Calculated properties

Q³ α-cristobalite SiO2(101) surface (4.9 SiOH nm⁻²), band of the rock of CH3 bonded to N (the highest in wavenumber of 3 such; 3 modes per cell) at the reacting site after the step O-H* + Mo(NMe2)4 → O-Mo(NMe2)3* + HNMe2, cell covering 1.6 square nanometres by r2SCAN+rVV10 (remark: such values missed their lab check in r2SCAN+rVV10; the product may have lower forms) => harmonic wavenumber of the lowest mode in the band 1249 cm^-1, ν̃_harm of the band's highest-wavenumber component 1262 cm^-1